Within r2SCAN, HfTi2SnC4 (P3m1, No. 156) is found to have a density of 6.376 g/cm³, a mean distance to the nearest neighbour of 2.074 Å, a lattice constant a of 3.526 Å, a lattice constant c of 10.67 Å and a mean distance from the Sn site to its 4 nearest neighbours of 2.168 Å.
HgBiP (P3m1) was studied in PBEsol, where its density equals 9.837 g/cm³, its mean distance to the nearest neighbour equals 2.785 Å, its lattice constant a equals 3.964 Å, its lattice constant c equals 5.465 Å and its mean distance from the Bi site to its 3 nearest neighbours equals 2.759 Å.
Within r2SCAN, AgCdGaSe3 (Cm, No. 8) is found to have a density of 5.556 g/cm³, a mean distance to the nearest neighbour of 2.481 Å, a lattice constant a of 13.92 Å, a lattice constant b of 4.112 Å, a lattice constant c of 6.118 Å and a β of the conventional cell of 115.9 °.
Within PBEsol, CaLa2TiO6 (R3, No. 146) is found to have a density of 5.699 g/cm³, a mean distance to the nearest neighbour of 2.071 Å, a lattice constant a of 5.783 Å, a lattice constant c of 13.94 Å and a mean distance from the Ti site to its 6 nearest neighbours of 1.971 Å.
Within HSE06, Sc5Ga3N8 (P4mm) is found to have a density of 5.318 g/cm³, a mean distance to the nearest neighbour of 2.110 Å, a lattice constant a of 4.437 Å, a lattice constant c of 8.662 Å and a mean distance from the Ga site to its 6 nearest neighbours of 2.177 Å.
Al5Si (Cmmm, No. 65) was studied in r2SCAN, where its density equals 2.905 g/cm³, its mean distance to the nearest neighbour equals 2.765 Å, its lattice constant a equals 4.051 Å, its lattice constant b equals 11.93 Å, its lattice constant c equals 3.855 Å and its mean distance from the Si site to its 12 nearest neighbours equals 2.798 Å.
IrRhZnGa (F-43m) (-1.5% biaxial strain in the (110) plane) was studied in r2SCAN, where its density equals 13.49 g/cm³, its mean distance to the nearest neighbour equals 2.556 Å, its shortest distance from Ga to its first shell of neighbours equals 2.555 Å, its longest distance from Ga to its first shell of neighbours equals 2.608 Å and its strain normal to the (110) plane equals 1.238 %.
Within r2SCAN, zinc blende magnesium sulfide is found to have a density of 2.062 g/cm³, a mean distance to the nearest neighbour of 2.452 Å, a lattice constant a of 5.662 Å and a mean distance from the Mg site to its 4 nearest neighbours of 2.452 Å. In the lab, it shows a = 5.62 Å (zincblende). In the lab, MgS (Fm-3m) shows a density of 2.68 g/cm³ (pycnometry).